crystal, system, method, remark, result
Cl substituting for Co at the coincidence interface of Si-terminated CoSi2(111) with bcc Ta(110), "lowest-energy site, 1 solute atom per 1.22 nm², 5:8 coincidence of surface unit cells, 24.7° in-plane rotation, Ta strained by 0.5% and -1.5%", r2SCAN, "an idealized interface, with no sites tried inside the Ta", distance from the Cl solute to the nearest Ta atom 2.38 Å; distance from the Cl solute to the nearest Si atom 2.89 Å; net Bader charge of the Cl solute -0.79 e; chlorine solute atomic volume from Voronoi analysis 17.8 Å³
Cl at the coincidence interface of Ir(111) with bcc Ta(110), "most stable site, one solute atom per 0.77 nm², matched at 6:5 surface cells, rotated by 19.5°, Ta strained by 0.8% and -1.3%", r2SCAN, "an idealized interface, with no sites tried inside the Ta", distance from the Cl solute to the nearest Ta atom 2.34 Å; net Bader charge of the Cl solute -1.14 e; chlorine solute atomic volume from Voronoi analysis 14.2 Å³